ωB97X-D3(BJ) predicts that gaseous BH2(NH3)⁺ (singlet, cation of: amminedihydridoboron) has a B–H interatomic distance (central atom to ligand) of 1.181 Å, a B-N internuclear distance of 1.555 Å, an angle subtended at B by two H atoms of 129 deg, a smallest H–B–N bond angle of 115 deg and a max. bond angle H-B-N of 116 deg.
PBE0-D3(BJ) gives gaseous BH2(NCO) a B-H internuclear separation (center-ligand) of 1.192 Å, a B-N internuclear separation (center-ligand) of 1.404 Å, an intrinsic atomic orbital charge on the central B of 0.12 e and a QTAIM charge on the central B of 2.03 e.
PBE0-D3(BJ) predicts that gaseous BH2OH has a bond length d(B–H) of 1.20 Å, a bond length d(B–O) of 1.35 Å and a bond length d(O–H) of 0.96 Å.
ωB97X-D3(BJ) gives gaseous BH(OtBu)⁻ (singlet, anion of: (tert-butoxo)hydridoboron) a B–H interatomic distance (central atom to ligand) of 1.251 Å, a B-O internuclear distance of 1.411 Å and a θ(H–B–O) of 102 deg.
ωB97X-D3(BJ) predicts that gaseous BHEt2⁺ (doublet, cation of: diethylborane) has a B–H interatomic distance (central atom to ligand) of 1.184 Å, a shortest B–C bond length (central atom to ligand) of 1.571 Å, a maximum centre-to-ligand B–C distance of 1.658 Å, an angle subtended at B by two C atoms of 110 deg, a smallest C–B–H bond angle of 122 deg and a max. bond angle C-B-H of 129 deg.
ωB97X-D3(BJ) gives gaseous BHFCl⁻ (doublet, anion of: chlorofluoroborane) (remark: the ion is at best metastable) a B-H internuclear distance of 1.216 Å, a B-F internuclear distance of 1.398 Å, a B-Cl internuclear distance of 1.910 Å, a θ(Cl–B–F) of 110 deg, a θ(Cl–B–H) of 111 deg and a θ(F–B–H) of 115 deg.
PBE0-D3(BJ) predicts that gaseous BH3(NHMe2) has a B-H internuclear separation (center-ligand) of 1.215 Å, a B-N internuclear separation (center-ligand) of 1.623 Å, an intrinsic atomic orbital charge on the central B of -0.42 e and a QTAIM charge on the central B of 1.84 e.
ωB97X-D3(BJ) predicts that gaseous BHFCl⁺ (doublet, cation of: chlorofluoroborane) has a B-H internuclear distance of 1.288 Å, a B-F internuclear distance of 1.261 Å, a B-Cl internuclear distance of 1.719 Å, a θ(Cl–B–F) of 140 deg, a θ(Cl–B–H) of 92 deg and a θ(F–B–H) of 128 deg.